Calculated properties

| formula | case | functional | remark | result |
|---|---|---|---|---|
| amorphous GeSe | reaction Ge-Se + CH3OH → Ge-OCH3 + H-Se of one molecule with one Ge-Se bond, at one 2.58 Å bond picked as typical, with the attacked Ge bonded to 2 Se and 1 Ge, and the leaving Se to 3 Ge at angles of 92° and 93° to the bond, before the molecule comes | r2SCAN+rVV10 | a learned potential made the glass | Bader atomic charge Q of the attacked germanium centre 0.61 e; net atomic charge of the leaving Se from Bader analysis -0.64 e |
| amorphous GeO$_{2}$ network | reaction Ge-O + HCl → Ge-Cl + H-O of one molecule with one Ge-O bond, at the saddle point, site: 1.74 Å Ge–O bond selected for low product energy, Ge coordinated by 4 O, leaving O by 2 Ge, angle to the bond 136° | r2SCAN+rVV10 | a learned potential made the glass; the attacked bond doesn't fully break | Bader atomic charge Q of the attacked germanium centre 2.46 e; net atomic charge of the leaving O from Bader analysis -1.23 e; partial charge (Bader) on the molecule's Cl -0.55 e; Bader charge of the transferred hydrogen 0.54 e |